First-principles data

At the HSE level, the (100) surface of La2Ni2Ga in P4/mbm (7.2 Å film) shows a work function Φ of 2.51 eV.
At the HSE level, InZnZr2 (110) in P4/mmm (8.6 Å film) shows a work function Φ of 3.81 eV.
At the TM level, Au5PdCa6 (010) in Cmmm (15.1 Å film) shows a work function Φ of 2.95 eV.
According to HSE, Ni3Sc2Si (10-10) in P63/mmc (12.8 Å film) has a work function Φ of 3.60 eV.
At the r2SCAN+SOC level, CuAuSr2 (010) in P21/m (6.7 Å film) shows a work function Φ of 2.78 eV.
At the HSE level, InPd7Sb2 (100) in I4/mmm (4.0 Å film) shows a work function Φ of 4.73 eV.
According to LDA, Sn4AgAu2 (10-11) in R-3m (11.6 Å film) has a work function Φ of 4.36 eV.
At the GGA-PBEsol level, ZnCo3 (10-10) in R-3m (4.3 Å film) shows a work function Φ of 4.61 eV.